hexagonal AlN (P63mc) in which Te substitutes for 1.39% of the N (dopant concentration 6.7×10²⁰ cm⁻³), periodic array of neutral dopants, at the undoped r2SCAN lattice, site symmetry m by DFT-r2SCAN (remark: not checked against measurements) -> average distance from Te to its nearest neighbors 2.433 Å, d_min(Te–NN) 2.403 Å, longest Te nearest-neighbor bond length 2.467 Å, magnitude of the Te off-centring from the lattice site 0.13 Å, magnetic moment per dopant atom 1 Bohr magnetons, mean radius R1 of the replaced atom's first coordination shell in the dopant-free host 1.891 Å